Calculated properties

Calculations on an In atom (with a share of the trapped electrons; neighbours O at 2.09, 2.09, 2.14 and 2.63 Å; nearest metal In at 2.88 Å; 2.19 Å from the defect) at an O vacancy (charge 0; the missing O was bonded to 4 In; nearest metals In at 1.7 Å, In at 2.2 Å, In at 2.3 Å, In at 2.6 Å and In at 3.8 Å) in amorphous In2O3 with r2SCAN (remark: such values missed their lab check, which had only other elements; a learned potential made the glass; it may ionize in a larger cell; includes a lasting rearrangement of the glass) yield a quadrupole coupling C_Q of ¹¹⁵In of 224 MHz and a field-gradient asymmetry η of 0.75. Calculations on an In atom (bonded to 6 O; to 5 O without the defect; 2.60 Å from the defect) at interstitial H (charge -1; as a hydroxyl; nearest metals Zn at 2.5 Å, In at 2.6 Å, In at 2.6 Å, Zn at 2.7 Å and In at 2.9 Å) in amorphous In-Zn mixed oxide with a molar In-to-Zn ratio of 2:1 with r2SCAN (remark: such values missed their lab check, which had only other elements; a learned potential made the glass; it may ionize in a larger cell; metals trap two of the electrons, and in HSE06 such forms are almost never as stable as charge +1; includes a lasting rearrangement of the glass) yield a quadrupole coupling C_Q of ¹¹⁵In of -51 MHz and a field-gradient asymmetry η of 0.64. With LAK on r2SCAN geometries, we obtain for an In atom (bonded to 6 O at 2.07 to 2.29 Å) in amorphous oxide with a metal composition of In:Ga:Zn = 10:1:1 (defect-free, melt-quenched sample 6) (remark: such values missed their lab check, which had only other elements; a learned potential made the glass) a quadrupole coupling C_Q of ¹¹⁵In of -158 MHz. With r2SCAN, we obtain for an In atom (bonded to 5 O; to 7 O without the defect; 2.49 Å from the defect) at an O vacancy with one H 3.4 Å away (charge -1; as H on metal; the missing O was bonded to 3 In and 1 Zn; the metals nearest to the vacant site are In at 1.7 Å, In at 2.0 Å, In at 2.4 Å, In at 2.5 Å and Zn at 3.7 Å) in amorphous In-Zn mixed oxide with a molar In-to-Zn ratio of 5:1 (remark: such values missed their lab check, which had only other elements; a learned potential made the glass; the structure isn't a minimum in HSE06; it may ionize in a larger cell; metals trap two of the electrons, and in HSE06 such forms are almost never as stable as charge +1) a quadrupole coupling C_Q of ¹¹⁵In of -228 MHz and a field-gradient asymmetry η of 0.74. With r2SCAN, we obtain for an In atom (bonded to 5 O; 2.89 Å from the defect) at an O vacancy (charge +2; the missing O was bonded to 2 In and 1 Ga; nearest metals In at 2.0 Å, In at 2.1 Å, Ga at 2.4 Å, In at 2.9 Å and Ga at 3.4 Å) in amorphous In-Ga mixed oxide with a molar In-to-Ga ratio of 2:1 (remark: such values missed their lab check, which had only other elements; a learned potential made the glass; includes a lasting rearrangement of the glass) a quadrupole coupling C_Q of ¹¹⁵In of 390 MHz and a field-gradient asymmetry η of 0.49. Calculations on an In atom (bonded to 6 O at 2.08 to 2.50 Å) in amorphous In-Ga-Zn oxide (In:Ga:Zn = 3:2:1) (defect-free, quenched sample 6) with r2SCAN with semicore states (remark: such values missed their lab check, which had only other elements; a learned potential made the glass) yield a quadrupole coupling C_Q of ¹¹⁵In of 267 MHz. Calculations on an In atom (bonded to 5 O; 2.13 Å from the defect) at an O vacancy (charge +2; the missing O was bonded to 2 In and 1 Ga; nearest metals In at 2.1 Å, In at 2.7 Å, Ga at 3.0 Å, Ga at 3.0 Å and Ga at 3.2 Å) in amorphous In-Ga mixed oxide with a molar In-to-Ga ratio of 1:1 with r2SCAN (remark: such values missed their lab check, which had only other elements; a learned potential made the glass; includes a lasting rearrangement of the glass) yield a quadrupole coupling C_Q of ¹¹⁵In of 322 MHz and a field-gradient asymmetry η of 0.62. With HSE06 on r2SCAN geometries, we obtain for an In atom (bonded to 5 O; to 6 O without the defect; 2.66 Å from the defect) at an O vacancy (charge 0; the missing O was bonded to 3 In and 1 Ga; nearest metals In at 1.7 Å, In at 2.0 Å, Ga at 2.4 Å, In at 2.7 Å and In at 3.6 Å) in amorphous In-Ga mixed oxide with a molar In-to-Ga ratio of 3:1 (remark: such values missed their lab check, which had only other elements; a learned potential made the glass) a quadrupole coupling C_Q of ¹¹⁵In of 230 MHz.